First-principles data

Co2 Fe1 Mn1 in P4/mmm, #123; DFT (r2SCAN); energy advantage of parallel spin alignment over the best alternative arrangement 191.1 meV per magnetic atom